DFT results

Q: What does DFT (r2SCAN) give for the (110) InIr4Y5 surface (No. 123) (4.7 Å thick film)?
A: The surface energy is 1.15 J/m2.

Task: estimate the PET-OMat-S (machine-learned potential) result for Y2CrMoCSi2 (Cm).
Answer: shear modulus (Hill average) 72.09 GPa, Young's modulus (Hill average) 183.8 GPa, Poisson's ratio (Hill average) 0.275, longitudinal speed of sound in a polycrystal 6.443 km/s, transverse speed of sound in a polycrystal 3.591 km/s and elastic Debye temperature 465.6 K